{"compound": "MgYNi2Ga2", "space_group": "P-3m1", "method": "PBEsol", "remark": "without LO-TO splitting", "highest-frequency Γ mode without LO–TO splitting [cm^-1]": 289}